At the r2SCAN+rVV10 level, H3O2(110) surface (C2/c, monoclinic) shows a surface energy per unit area of 0.3 J/m².

When TiSb (P63/mmc) is measured, the formation enthalpy is -140.6 kJ/mol (combustion calorimetry). According to DFT (r2SCAN), NiAs-type titanium monoantimonide has an enthalpy of formation of -0.6 eV per atom.

According to hybrid DFT (HSE06), TlNdTe4 (P4/nbm, tetragonal) (remark: 4f levels left out) has a calculated band gap E_g of 0.6 eV.

At the DFT (r2SCAN) level, bismuth tungstate (Aea2, orthorhombic) (temperature: 300) shows a c-axis κ_lat at 300 K from first-principles Boltzmann transport (r²SCAN) of 2.39 W/m-K.

According to DFT (r2SCAN), Heusler Pd2TiIn(331) surface has a workfunction of 4.0 eV.

According to r2SCAN, with independent particles, Y2B4C (Pbam) has an imaginary refractive index k of the film at 365 nm of 1.71 and an optical constant n of the film at a wavelength of 365 nm of 2.48.

At the DFT (r2SCAN) level, ε-dititanium nitride(210) surface shows a surface energy per unit area of 2.4 J/m².

According to strained cells' levels (r2SCAN, without spin-orbit coupling), AsS2 (P2_1, monoclinic) has a CBM deformation potential E_def of 2.4 eV.

According to G₀W₀@r2SCAN, CaGe2 (P-3m1) has an inelastic lifetime τ of 2 eV electrons in the G0W0 approximation of 12.3 fs, a mean free path for inelastic scattering of 2 eV electrons at the G0W0 level of 5.6 nm, a mean free path for inelastic scattering of 5 eV electrons at the G0W0 level of 1.1 nm, a quasihole lifetime at 2 eV from one-shot GW of 12.5 fs and a G0W0 hole inelastic mean free path at 2 eV of 7.4 nm.

According to DFT (r2SCAN), WC-type HfS (P-6m2) has a luminous transmittance in daylight (10 nm film) of 23 %, a −ε′/ε″ (633 nm) of 0.00, a power reflection coefficient at 633 nm of 51 %, an absolute reflectance anisotropy between polarizations at 633 nm of 5 points, an imaginary part of the interband dielectric function averaged over 800–2500 nm of 14.4 and a mean absorption cross section per unit volume of a small sphere in water at wavelengths from 700 to 1350 nm of 2.91 μm² per μm³.

At the DFT (r2SCAN) level, In3Se2S2 (C2/m, monoclinic) shows a mass density of 5.60 g/cm3, a formation energy with respect to competing phases of 54 meV atom⁻¹, a cohesive energy per atom of 3.26 eV per atom and an electronic density of states at the Fermi level N(E_F) of 0.17 per eV per atom.

At the PBEsol, with HSE06's band energies level, MgBeSn2P4 (I-4, tetragonal) shows a relative contribution of acoustic modes to the resistivity of holes, to the nearest 5% of 10 %, a hole momentum relaxation time of 61 fs, a μ_h along c (tetragonal, trigonal or hexagonal) of 160 cm²/Vs, a mobility of holes along the most favourable axis, computed using full matrix elements of 200 cm²/Vs, a magnitude of the Seebeck coefficient at a hole concentration of 10¹⁸ cm⁻³ in that model of 430 uV/K and a density of states effective mass m*_d of holes from HSE06 bands of 0.67 m_0.

At the r2SCAN+rVV10 level, In3SnI5(110) surface (P2_12_12_1, orthorhombic) shows a surface energy per unit area of 0.2 J/m².

According to r2SCAN+rVV10, the (021) surface of LaCu2Sb2 (Cmcm) has a surface energy per unit area of 1.1 J/m².

At the DFT (r2SCAN) level, TiNiSi-type LaPdSn shows a ratio of the two largest principal plasma energies (smaller/larger) of 0.88, a solar absorptance α_s (flat surface) of 50 %, a luminous transmittance in daylight (200 nm film) of 0.00 %, a −ε′/ε″ (555 nm) of 0.00, a power reflection coefficient at 555 nm of 48 % and an absolute reflectance anisotropy between polarizations at 555 nm of 7 points.

At the DFT (r2SCAN) level, Rh4Zn3Ge (P4/mmm, tetragonal) shows an α_V/3 at 300 K (r2SCAN, full QHA) of 11.7 10⁻⁶/K and an absolute ratio of negative- to positive-Grüneisen mode contributions to thermal expansion at 300 K, calculated with r²SCAN of 0.00 %.